Calculated properties

Compound & Symmetry & Case & Method & Remark & Result & experiment \\
\hline
LaYPd$_{5}$Zn$_{5}$ & P3m1 & substitutional Ga on the Zn site (GaZn) (site 3 of 3), 1 in every 15 substituted & DFT-PBEsol & - & substitution energy -0.21 eV & - \\
titanium(III) nitride & P6$_{3}$/mmc & neutral Ti vacancy (VTi), supercell of 48 atoms & DFT-r2SCAN & - & density of states within about 0.4 eV of the Fermi level 0.339 states/eV per atom & - \\
orthorhombic Sb2Se3 & Pnma & sheet, 1 layer & r²SCAN+D3(BJ) & doubtful & hole mass (harmonic mean over directions) 0.588 m_e & - \\
ordered Sc$_{0.5}$Al$_{0.5}$N & C2/m & substitutional Cd on the Al site (CdAl), biaxial ε$_{∥}$ = +1% in (11$\bar{2}$0) ({110} in cubic indices), 11.1% Cd & DFT-PBE & - & calculated widest gap near the Fermi level 0.967 eV; calculated gap between filled and empty levels 0.000 eV & - \\
ilmenite-type nickel titanium oxide (0001) & - & t$_{film}$ = 13.6 Å & DFT-r2SCAN & not the ground state & net magnetic moment 0.40 μB per atom & - \\
ordered Zr$_{0.5}$Ti$_{0.5}$N & P3m1 & neutral native N interstitial (N$_{i}$), supercell of 36 atoms & DFT-PBEsol & - & density of states within about 0.4 eV of the Fermi level 0.300 states/eV per atom & - \\
GeSiN$_{2}$O (010) & Cc & t$_{film}$ = 5.6 Å & DFT (LDA) & doubtful: it includes the strain energy of another functional's geometry & surface energy 2.12 J/m² & - \\
ordered Mg$_{0.25}$Zn$_{0.75}$O & Cm & neutral Mg vacancy (VMg) (site 1 of 2), supercell of 32 atoms & DFT-PBE & doubtful: the moment doesn't fit the electron count, so bands are partly filled on this k-mesh & net spin moment of the cell 1.754 μB; largest spin moment on one atom 0.357 μB & - \\
fluorite-type nickel disilicide & - & neutral native Si interstitial (Si$_{i}$), 24-atom simulation cell, Si-rich chemical potentials & LAK & doubtful: it includes the strain energy of another functional's geometry & formation energy 5.36 eV & - \\
GST-124 & - & neutral Te vacancy (VTe) (next to 6 Sb) in a sheet, supercell size: 28 atoms, reference: pure elements & DFT-PBEsol & - & formation energy 1.67 eV & - \\
WTaGe$_{2}$Si$_{2}$ & F222 & - & DFT-r2SCAN & - & volume 15.0 Å³ per atom & - \\
PdPt$_{3}$ (111) & Pm$\bar{3}$m & t$_{film}$ = 6.9 Å & DFT-PBE & - & density of states within about 0.2 eV of the Fermi level 2.176 states/eV per atom & - \\
ScInSi2O7 & C2 & neutral In interstitial, 33-atom cell, from the pure elements & r²SCAN+rVV10 & doubtful: it includes the strain energy of another functional's geometry & formation energy 4.41 eV & - \\
InGa$_{2}$Sb$_{3}$ & P3m1 & substitutional Si on the Sb site (SiSb) (next to 1 Ga and 3 In), dopant: Si, 16.7% & DFT-PBEsol & - & lattice constant a 4.357 Å; lattice constant c 10.65 Å; mean distance from the doped site to its 4 nearest neighbours 2.551 Å; change in volume per atom -4.582 % & - \\
HfSnO4 & Cmmm & (010) surface, 13.6 Å film & HSE06@PBE & - & ionization potential 8.72 eV & - \\
ordered Hf$_{0.75}$Zr$_{0.25}$O$_{2}$ & Pmm2 & substitutional Bi on the Hf site (BiHf) (site 1 of 2), 1 in every 6 substituted & revPBE & doubtful: it includes the strain energy of another functional's geometry & substitution energy 8.57 eV & - \\
Mg2SSe & R3m & (11-20) surface, 6.2 Å film & DFT-PBE & - & ionization potential 5.93 eV & - \\
AlBN$_{2}$ & - & (11$\bar{2}$0)-oriented film, ~7 Å slab cut parallel to {110} of the cubic parent structure, with Sb occupying the outermost Al sites & DFT-PBEsol & - & electron affinity 2.96 eV & - \\
Li$_{3}$Al$_{2}$GaO$_{6}$ (010) & C2/m & t$_{film}$ = 4.3 Å & HSE06@PBE & - & calculated smallest direct gap 4.104 eV & - \\
titanium(IV) oxide (10$\bar{1}$1) & P3$_{2}$21 & t$_{film}$ = 3.9 Å & DFT (LDA) & - & surface energy 0.56 J/m² & TiO2 (rutile, P42/mnm): mean surface energy = 2.2 J/m² (surface enthalpy) \\
carbon & - & substitutional O atom (OC) in a sheet, 1 in every 32 substituted & DFT-PBEsol & - & ionization potential 4.04 eV & - \\
Mg3CdZn2Se6 & P3m1 & neutral Mg vacancy (site 2 of 3), 36-atom cell, from the pure elements & DFT-r2SCAN & - & formation energy 5.42 eV & - \\
SnPtS$_{4}$ & P2/m & 2D sheet, 2L & HSE06@PBE & - & electron affinity 4.64 eV & - \\
ordered Hf$_{0.8}$Zr$_{0.2}$C & Immm & - & DFT-r2SCAN & - & volume 12.6 Å³ per atom & - \\